DFT results

r2SCAN meta-GGA predicts that intermetallic HfNi9Al2 in P4/mmm, No. 123 has a reflectance at 450 nm of 56 %, a reflectance at 550 nm of 65 %, a reflectance at 633 nm of 66 % and a reflectance at 650 nm of 67 %.